We ran r2SCAN meta-GGA on Ti$_3$FeNi$_2$ (P4/mmm, #123) and found that its dip position in the reflection spectrum is 700 nm and its reflectivity at the dip is 46 %.

When Rb2SeS3 (C2/c) is calculated with r2SCAN+rVV10, the mean atomic volume is 28.1 Å³/atom.

When C$_{10}$H$_9$BrN$_4$OS (P$\bar{1}$, #2) is calculated with r2SCAN+rVV10, the energy separation ΔE to the next valence band is 0.06 eV.

When Ti6AuC4 (Cmcm) is calculated with r2SCAN meta-GGA, the shortest Ti–C distance is 2.07 angstrom and the shortest Ti–Au distance is 2.58 angstrom.

We ran r2SCAN meta-GGA on YNi3Al2 (P6/mmm) and found that its shortest Ni–Al distance is 2.40 angstrom and its shortest Y–Al distance is 3.00 angstrom.

We ran r2SCAN meta-GGA on Al₈Mn₄Ce (I4/mmm) and found that its maximum local spin magnetic moment μ$_{spin}$ within a sphere is 2.89 Bohr magnetons.

We ran r2SCAN+U on CuP$_2$TeO$_8$ (P2$_1$/m, #11) and found that its Cu spin moment magnitude (with SOC) is 0.74 Bohr magnetons.

When Li3TbY2S6 (C2/m) is calculated with r2SCAN shifted to the HSE06 gap, the static index of refraction (electronic only) is 2.31, the high-frequency relative permittivity is 5.35, the real refractive index (589 nm) is 2.43, the optical birefringence (λ → ∞) is 0.089, the birefringence value (Δn) at λ = 589 nm is 0.108 and the Abbe number (ν$_d$) is 15.

When Co$_9$Se$_8$ (Fm$\bar{3}$m, #225) is calculated with r2SCAN meta-GGA, the d(log moment)/d(log volume) is 3.89 and the bulk modulus is 51.1 GPa.

When Ag$_2$Au$_8$In$_3$ (C2/m, #12) is calculated with r2SCAN meta-GGA, the C$_{abs}$/V of a small sphere in water (400–700 nm) is 20 μm²/μm³ and the C$_{abs}$/V of a small sphere in water (700–1350 nm) is 2.4 μm²/μm³.

We ran r2SCAN meta-GGA on Ba$_3$Ga$_8$ (Immm, #71) and found that its elastic stiffness C44 is 33.3 GPa, its elastic stiffness C55 is 37.6 GPa and its elastic stiffness C66 is 30.7 GPa.

When K$_3$Tl$_2$InO$_6$ (C2/m, #12) is calculated with r2SCAN shifted to the HSE06 gap, the refractive index n for 589 nm light polarised normal to (001) is 2.02, the refractive index n along [010] at λ = 589 nm is 2.17 and the refractive index n$_a$ at 589 nm is 2.17.